Computed values

DFT (r2SCAN) predicts that Ti₅Ta₂Si₂N₁₀ (0001) [R-3m, #166] has a work function Φ of 5.61 eV.
DFT (r2SCAN) gives the (001) surface of NaLi5Ni6Sn6 [P21/m] (no spin) a work function Φ of 3.53 eV.
DFT (r2SCAN) gives Rh₂Ge₃Te₃ (10-11) [R-3, #148] a work function Φ of 4.67 eV.
DFT (r2SCAN) predicts that La₃CSb (011) [Pnma, #62] has a work function Φ of 2.11 eV.
DFT (r2SCAN) gives Y₂AcS₄ (023) [Cmcm, #63] a work function Φ of 3.37 eV.
r²SCAN+rVV10 gives CsRbPdGe₂ (103) [Pmma, #51] a work function Φ of 2.14 eV.
DFT (r2SCAN) predicts that the (010) surface of ZrTaVCo3Sn2Bi [Cm] (no spin) has a work function Φ of 4.33 eV.
DFT (r2SCAN) predicts that NaPaPd₆ (101) [P4/mmm, #123] has a work function Φ of 3.76 eV.
DFT (r2SCAN) predicts that the (111) surface of fluorite-type PtGa2 [Fm-3m] has a work function Φ of 4.33 eV.
DFT (r2SCAN) predicts that Tc₃Co (201) [Pmmn, #59] has a work function Φ of 4.59 eV.
DFT (r2SCAN) gives Pb₆Sc₇Hf₈N₁₂ (0001) [P-31m, #162] a work function Φ of 4.53 eV.
DFT (r2SCAN) gives TbFeSi₂ (001) [P2₁/m, #11] a work function Φ of 4.55 eV.
DFT (r2SCAN) gives Ti₃Mo₄ (11-20) [R-3m, #166] a work function Φ of 4.60 eV.
DFT (r2SCAN) predicts that the (02-21) surface of Sc2Fe3Co [R-3m] has a work function Φ of 3.68 eV.
DFT-LDA gives Ca₂Pd₆Si (20-25) [R-3m, #166] a work function Φ of 4.50 eV.
DFT (r2SCAN) gives PdSn₂ (201) [Cmce, #64] a work function Φ of 4.37 eV.
DFT (r2SCAN) predicts that TaIrB (101) [Pnma, #62] has a work function Φ of 4.94 eV.
DFT (r2SCAN) predicts that Ag₂SeS (100) [I-42d, #122] has a work function Φ of 5.64 eV.
DFT (r2SCAN) gives CuS₂ (210) [Pa-3, #205] a work function Φ of 5.40 eV.
DFT (r2SCAN) predicts that Sc₄Os₃In (130) [Cmmm, #65] has a work function Φ of 3.95 eV.
DFT (r2SCAN) predicts that the (111) surface of Co2B [I4/mcm] has a work function Φ of 4.70 eV.
DFT (r2SCAN) gives W₂B (101) [I4/mcm, #140] a work function Φ of 4.38 eV.
DFT (PBEsol) gives MgSc₂Zr₂N₅ (110) [I4/mmm, #139] a work function Φ of 2.73 eV.
r²SCAN+rVV10 gives VTc₂Ge (210) [Fm-3m, #225] a work function Φ of 4.27 eV.